Computed values

Task: estimate the r2SCAN result for the (211) surface of GeNb4Te8 (Imm2).
Answer: surface energy 0.39 J/m2

Q: What does r²SCAN+rVV10 give for a (10-1) slab of titanium tritelluride (P2_1/m, No. 11)?
A: The surface energy is 0.25 J/m2.

Task: estimate the r2SCAN result for a (01-12) slab of SrNi4O8 (R-3m, No. 166).
Answer: surface energy 0.85 J/m2

Task: estimate the r2SCAN result for a (110) slab of W2MoSi3 (P4/nmm, No. 129).
Answer: surface energy 2.39 J/m2

Task: estimate the r2SCAN result for a (102) slab of YPaIr (Pnma, No. 62).
Answer: surface energy 1.38 J/m2

Q: What does r2SCAN give for a (112) slab of TcNi2B2 (Pmmm, No. 47) (no spin)?
A: The surface energy is 2.58 J/m2.

Q: What does r²SCAN+rVV10 give for a (001) slab of Cr2Se2IBr (Pm, No. 6)?
A: The surface energy is 0.17 J/m2.

Q: What does r²SCAN+rVV10 give for a (10-12) slab of BiRu3O9 (P3c1, No. 158) (remark: may be polar)?
A: The surface energy is 0.92 J/m2.

Q: What does r2SCAN give for a (01-12) slab of CaMgMnP2 (P3m1, No. 156)?
A: The surface energy is 0.93 J/m2.

Q: What does r²SCAN+U give for a (20-1) slab of Fe3RhO6 (Cm, No. 8) (remark: may be polar)?
A: The surface energy is 0.98 J/m2.

Task: estimate the r²SCAN+U result for the (102) surface of MnSbO(BO3) (Pnma).
Answer: surface energy 0.62 J/m2

Task: estimate the r2SCAN result for a (0001) slab of Be4Al4C5 (P-3m1, No. 164).
Answer: surface energy 1.15 J/m2

Q: What does r2SCAN give for a (001) slab of Ca2AlOsO6 (P2_1/c, No. 14) (remark: may be polar)?
A: The surface energy is 1.57 J/m2.

Q: What does r²SCAN+rVV10 give for a (001) slab of TlPm4Se3 (I4/mmm, No. 139)?
A: The surface energy is 0.81 J/m2.

Task: estimate the r²SCAN+rVV10 result for a (100) slab of MgHgGe (Pnma, No. 62) (remark: perhaps lowered by a distortion).
Answer: surface energy 0.55 J/m2

Task: estimate the r2SCAN result for a (110) slab of α-niobium dioxide (I4_1/a, No. 88).
Answer: surface energy 1.23 J/m2